{"formula": "bare (10-10) face of hexagonal wurtzite ZnO", "case": "ligand transfer O* + CH3COCl → O-CO(CH3)* + Cl*, which hands Cl to a top Zn atom (originally bonded to 3 O), in-plane supercell area: 1.34 nm2", "xc": "rev-vdW-DF2//r²SCAN+rVV10", "remark": "not checked against measurements", "adsorption energy before reaction (negative if bound) [eV]": -0.78, "reaction energy (from the separated reactants to the product) [eV]": -2.54, "reaction energy (from the separated reactants to the product, at the best site found) [eV]": -2.71}
{"formula": "amorphous SiO2 with 4.1 OH per nm²", "case": "reaction (O)2GaMe* + H2O → (O)2Ga(OH)* + CH4 (co-reactant's ligand exchange; following O-H* + GaMe3 → O-GaMe2* + CH4 and then O-H* + O-GaMe2* → (O)2GaMe* + CH4; the grafted Ga is bonded to two O of the surface), 1.45 nm² cell", "xc": "RPBE//r²SCAN+rVV10", "remark": "not checked against measurements; one patch of a glass that a learned potential made", "adsorption energy before reaction (negative if bound) [eV]": -0.72, "reaction energy (from the separated reactants to the separated products) [eV]": -0.35, "reaction energy (from the separated reactants to the adsorbed products, before desorption) [eV]": -0.33, "desorption energy of the gaseous product [eV]": -0.02}
{"formula": "ZrF4 (β polymorph), (100) surface", "case": "ligand transfer F* + CH3COCl → Cl* + CH3COF, which hands Cl to a top Zr atom (originally bonded to 6 F), in-plane supercell area: 1.54 nm2", "xc": "RPBE//r²SCAN+rVV10", "remark": "not checked against measurements", "adsorption energy before reaction (negative if bound) [eV]": 0.02, "reaction energy (from the separated reactants to the separated products) [eV]": 0.27, "reaction energy (from the separated reactants to the adsorbed products, before desorption) [eV]": 0.72, "desorption energy of the gaseous product [eV]": -0.45}
{"formula": "Ge(100)-2×1 with the dangling bond of every dimer atom saturated by one H", "case": "etch step (*Ge)2Ge(OH)2 + H2O(g) → (*Ge)Ge(OH)3 + *GeH (H2O breaking the Ge-Ge back bond; once the site has reacted with 1 H2O), lateral cell size: 1.28 nm²", "xc": "r²SCAN+rVV10", "remark": "not checked against measurements", "adsorption energy before reaction (negative if bound) [eV]": -0.51, "reaction energy (from the separated reactants to the product) [eV]": 0.17}
{"formula": "otherwise adsorbate-free GaSb(110) surface", "case": "reaction H2(g) + Cl* → H* + HCl(g) (exchange with a surface group; the molecule's H atom bonds to the surface group's Cl atom, and the rest of the molecule stays on the surface) at a surface Ga atom, H* on an Sb next to the site, 1.58 nm² cell", "xc": "HSE06-D3(BJ)//r²SCAN+rVV10", "remark": "not checked against measurements", "adsorption energy before reaction (negative if bound) [eV]": -0.13, "reaction energy (from the separated reactants to the separated products) [eV]": 1.15, "reaction energy (from the separated reactants to the adsorbed products, before desorption) [eV]": 0.58, "desorption energy of the gaseous product [eV]": 0.57}
{"formula": "chlorinated α-Al2O3(0001), with 5.1 terminal Cl and 5.1 bridging OH per nm²", "case": "reaction O-H* + AlCl3 → O-AlCl2* + HCl (first ligand exchange), 1.37 nm² cell", "xc": "RPBE//r²SCAN+rVV10", "remark": "not checked against measurements", "adsorption energy before reaction (negative if bound) [eV]": 0.65, "reaction energy (from the separated reactants to the separated products) [eV]": 1.38, "reaction energy (from the separated reactants to the adsorbed products, before desorption) [eV]": 1.39, "desorption energy of the gaseous product [eV]": -0.02}
{"formula": "H-covered AlN(000-1)", "case": "reaction GaCH3(g) + H* → GaH(CH3)* (insertion in a surface bond) at a surface N atom, H on three top atoms in four, 1.00 nm² cell", "xc": "ωB97M-V//r²SCAN+rVV10", "remark": "not checked against measurements", "adsorption energy before reaction (negative if bound) [eV]": -1.17, "reaction energy (from the separated reactants to the product) [eV]": -1.42}
{"formula": "otherwise adsorbate-free InN(10-10) surface", "case": "reaction H2(g) + Cl* → H* + HCl(g) (exchange with a surface group; the molecule's H atom bonds to the surface group's Cl atom, and the rest of the molecule stays on the surface) at a surface In atom, H* on an N next to the site, 1.61 nm² cell", "xc": "RPBE//r²SCAN+rVV10", "remark": "not checked against measurements", "adsorption energy before reaction (negative if bound) [eV]": 0.11, "reaction energy (from the separated reactants to the separated products) [eV]": 1.05, "reaction energy (from the separated reactants to the adsorbed products, before desorption) [eV]": 0.99, "desorption energy of the gaseous product [eV]": 0.06}
{"formula": "Ti(0001) surface, no adsorbates or surface termination groups", "case": "reaction H2 → H* + H* (dissociative adsorption), 1.19 nm² simulation cell", "xc": "r²SCAN+rVV10", "remark": "not checked against measurements; may bind too weakly, as it quenches the slab's magnetism in r2SCAN+rVV10; r2SCAN+rVV10's magnetism here may be an artefact", "adsorption energy before reaction (negative if bound) [eV]": -0.17}
{"formula": "hydroxylated anatase TiO2(001) with 4.7 terminal OH/nm²", "case": "reaction O-H* + TiCp2Cl2 → O-Ti(C5H5)2Cl* + HCl (first ligand exchange), 1.28 nm² simulation cell", "xc": "HSE06-D3(BJ)//r²SCAN+rVV10", "remark": "not checked against measurements", "adsorption energy before reaction (negative if bound) [eV]": -1.11, "reaction energy (from the separated reactants to the separated products) [eV]": -0.49, "reaction energy (from the separated reactants to the adsorbed products, before desorption) [eV]": -0.82, "desorption energy of the gaseous product [eV]": 0.33}
{"formula": "CaF2(111)", "case": "ligand transfer F* + SiCl2(CH3)2 → Cl* + SiFCl(CH3)2, which hands Cl to a top Ca atom (originally bonded to 7 F), 1.52 nm² cell", "xc": "r²SCAN+rVV10", "remark": "not checked against measurements", "adsorption energy before reaction (negative if bound) [eV]": -0.48, "reaction energy (from the separated reactants to the separated products) [eV]": -0.66, "reaction energy (from the separated reactants to the adsorbed products, before desorption) [eV]": -1.22, "desorption energy of the gaseous product [eV]": 0.56}
{"formula": "Si0.5Ge0.5(100)-(2×1), with one Cl on each dimer atom", "case": "etch step (*Si)2(*SiCl)GeCl + HCl(g) → (*Si)(*SiCl)GeCl2 + *SiH (HCl breaking the Ge-Si back bond), at the Ge that starts bonded to Cl at 2.16, Si at 2.40, Si at 2.41 and Si at 2.46 Å, whose 2.41 Å bond breaks, 1.22 nm² cell", "xc": "r²SCAN+rVV10", "remark": "not checked against measurements; one random arrangement of the alloy", "adsorption energy before reaction (negative if bound) [eV]": -0.17, "reaction energy (from the separated reactants to the product) [eV]": 0.27}
{"formula": "otherwise clean GaP(110)", "case": "reaction AsH2C(CH3)3(g) + CH3* → AsHC(CH3)3* + CH4(g) (exchange with a surface group; the molecule's H atom bonds to the surface group's C atom, and the rest of the molecule stays on the surface) at a surface Ga atom, a neighbouring P bears H, 1.25 nm² cell", "xc": "HSE06-D3(BJ)//r²SCAN+rVV10", "remark": "not checked against measurements", "adsorption energy before reaction (negative if bound) [eV]": -1.27, "reaction energy (from the separated reactants to the separated products) [eV]": -0.79, "reaction energy (from the separated reactants to the adsorbed products, before desorption) [eV]": -1.07, "desorption energy of the gaseous product [eV]": 0.28}
{"formula": "HfF4 surface with (-111) orientation", "case": "ligand transfer F* + Si(CH3)4 → CH3* + SiF(CH3)3, which hands CH3 to a top Hf atom (originally bonded to 6 F), in-plane supercell area: 1.78 nm2", "xc": "HSE06-D3(BJ)//r²SCAN+rVV10", "remark": "not checked against measurements", "adsorption energy before reaction (negative if bound) [eV]": -0.47, "reaction energy (from the separated reactants to the separated products) [eV]": 0.67, "reaction energy (from the separated reactants to the adsorbed products, before desorption) [eV]": 0.12, "desorption energy of the gaseous product [eV]": 0.56}
{"formula": "β-Si3N4(0001) surface with 6.0 NH2/nm² and 6.0 NH/nm²", "case": "reaction N-ZrCl2(NH2)* + NH3 → N-ZrCl(NH2)2* + HCl (co-reactant's ligand exchange; following N-H* + ZrCl4 → N-ZrCl3* + HCl and then N-ZrCl3* + NH3 → N-ZrCl2(NH2)* + HCl; the grafted Zr is bonded to one N and three NH2 of the surface), computational cell spanning 1.50 nm^2", "xc": "r²SCAN+rVV10", "remark": "not checked against measurements", "adsorption energy before reaction (negative if bound) [eV]": -0.51, "reaction energy (from the separated reactants to the separated products) [eV]": 1.35, "reaction energy (from the separated reactants to the adsorbed products, before desorption) [eV]": -0.42, "desorption energy of the gaseous product [eV]": 1.78}
{"formula": "4H-SiC(000-1), with one H on each top C atom", "case": "etch step (*Si)3CH + CF3(g) → (*Si)3C• + CHF3(g) (CF3• taking H), 0.98 nm² cell", "xc": "HSE06-D3(BJ)//r²SCAN+rVV10 with a ωB97M-V cluster correction", "remark": "not checked against measurements; on the hexagonally stacked one of this polytype's two terraces", "adsorption energy before reaction (negative if bound) [eV]": -0.17, "reaction energy (from the separated reactants to the separated products) [eV]": -0.30, "reaction energy (from the separated reactants to the adsorbed products, before desorption) [eV]": -0.57, "desorption energy of the gaseous product [eV]": 0.27}
{"formula": "Al(111) surface, no adsorbates or surface termination groups", "case": "reaction BH3 → BH2* + H* (dissociative adsorption), 1.10 nm² simulation cell", "xc": "RPBE//r²SCAN+rVV10", "remark": "not checked against measurements", "adsorption energy before reaction (negative if bound) [eV]": -1.07, "reaction energy (from the separated reactants to the product) [eV]": -0.19}
{"formula": "(001)-oriented GaAs with a clean c(4×4)α surface", "case": "reaction Ga(C2H5)3(g) → Ga(C2H5)2* + C2H5* (dissociative adsorption; Ga(C2H5)2 goes to the As atom and C2H5 to the Ga atom) at the two atoms of one dimer (bare Ga and bare As), central dimer of the block, 1.28 nm² surface cell", "xc": "HSE06-D3(BJ)//r²SCAN+rVV10", "remark": "not checked against measurements", "adsorption energy before reaction (negative if bound) [eV]": -1.11, "reaction energy (from the separated reactants to the product) [eV]": -1.88}
{"formula": "clean (111) surface of bixbyite Sc2O3", "case": "ligand transfer O* + SOCl2 → O-SOCl* + Cl*, which hands Cl to a top Sc atom (originally bonded to 5 O), in-plane supercell area: 1.67 nm2", "xc": "RPBE//r²SCAN+rVV10", "remark": "not checked against measurements", "adsorption energy before reaction (negative if bound) [eV]": -0.05}
{"formula": "Ta(110) surface, no adsorbates or surface termination groups", "case": "reaction Ti(NMe2)4 → Ti(NMe2)3* + NMe2* (dissociative adsorption), 1.23 nm² simulation cell", "xc": "r²SCAN+rVV10", "remark": "not checked against measurements", "adsorption energy before reaction (negative if bound) [eV]": -3.43, "reaction energy (from the separated reactants to the product) [eV]": -3.11, "reaction energy (from the separated reactants to the product, at the best site found) [eV]": -3.87}
{"formula": "LiF surface with (100) orientation", "case": "ligand transfer F* + Hhfac → hfac* + HF, which hands hfac to a top Li atom (originally bonded to 5 F), in-plane supercell area: 1.18 nm2", "xc": "rev-vdW-DF2//r²SCAN+rVV10", "remark": "not checked against measurements", "adsorption energy before reaction (negative if bound) [eV]": -0.52, "reaction energy (from the separated reactants to the separated products, in the surface's lowest form found) [eV]": 0.70}
{"formula": "Cl-covered monoclinic HfO2(-111), 9.2 Cl atoms/nm²", "case": "ligand transfer Cl* + HI → I* + HCl, which hands I to a top Hf atom (originally bonded to 4 O and 3 Cl), in-plane supercell area: 1.31 nm2", "xc": "RPBE//r²SCAN+rVV10", "remark": "not checked against measurements; includes the strain of a crowded layer", "adsorption energy before reaction (negative if bound) [eV]": 0.08, "reaction energy (from the separated reactants to the separated products, in the surface's lowest form found) [eV]": 0.37}
{"formula": "LaCl3 surface with (10-10) orientation", "case": "ligand transfer Cl* + H(Me2amd) → Me2amd* + HCl (Me2amd = N,N'-dimethylacetamidinate), which hands Me2amd to a top La atom (originally bonded to 8 Cl), in-plane supercell area: 1.96 nm2", "xc": "rev-vdW-DF2//r²SCAN+rVV10", "remark": "not checked against measurements", "adsorption energy before reaction (negative if bound) [eV]": -1.36, "reaction energy (from the separated reactants to the separated products) [eV]": 0.49, "reaction energy (from the separated reactants to the adsorbed products, before desorption) [eV]": 0.30, "desorption energy of the gaseous product [eV]": 0.19}
{"formula": "adsorbate-free InSb(110)", "case": "reaction Ga(C2H5)3(g) → Ga(C2H5)2* + C2H5* (dissociative adsorption; Ga(C2H5)2 goes to the Sb atom and C2H5 to the In atom) at two bonded surface atoms (bare In and bare Sb), 1.80 nm² simulation cell", "xc": "r²SCAN+rVV10", "remark": "not checked against measurements", "adsorption energy before reaction (negative if bound) [eV]": -0.92, "reaction energy (from the separated reactants to the product) [eV]": -1.03}